DFT results

Formula & Case & Theory & Remark & Result \\
\hline
β-Si$_{3}$N$_{4}$(0001) surface terminated with 6.0 NH$_{2}$ and 6.0 NH per nm² & band of the symmetric N-H stretch of weakly hydrogen-bonded NH2 bonded to Hf and Si (one mode per cell) at the reacting site before the step N-H* + N-HfCl3* → (N)2HfCl2* + HCl (earlier: HfCl4 binds at N-H and loses Cl as HCl), 1.5 nm² surface cell & r2SCAN+rVV10 & such values missed their lab check in r2SCAN+rVV10; rough for a hydrogen-bonded group & anharmonic wavenumber (Morse estimate) 3295 cm-1 \\
water-solvated In(OH)$_{2}$(H$_{2}$O)-OIn(OH)$_{2}$(H$_{2}$O) & reactant, before attack at the bond written as a dash & ωB97M-V/SMD//B3LYP-D4 & - & In-O Wiberg bond order (bond to the leaving group) 0.38; intrinsic atomic orbital charge on the central In 1.66 e; intrinsic atomic orbital charge on the leaving O -0.91 e; HOMO energy -10.600 eV; LUMO energy (may be a diffuse state) -0.136 eV \\
bare, unpassivated (101) surface of the anatase polymorph of TiO$_{2}$ & surface O atom (bonded to 2 Ti, and to Cl of the adsorbate; 0.1 Å above the adsorbate-free surface's top heavy atom) beside reacted ClF3 (split into ClF2 (on O) and F (on Ti)), θ = 0.86 nm⁻² & r2SCAN+rVV10 & other products may be lower & shortest bond length O-Ti 1.96 Å; longest bond length O-Ti 2.03 Å; bond length O-Cl (to the adsorbate) 1.80 Å \\
Mo(CH2CHCHCH2)3 adsorbed on Mo(110) & - & detailed balance with unit sticking on r2SCAN+rVV10//rev-vdW-DF2 & the same calculation in rev-vdW-DF2 missed its lab check on binding energies; some starts fell apart, so it may be short-lived & log10 of the desorption rate constant in s⁻¹ (200 °C) -63.3; log10 of the desorption rate constant in s⁻¹ (300 °C) -48.8; log10 of the desorption rate constant in s⁻¹ (400 °C) -38.7 \\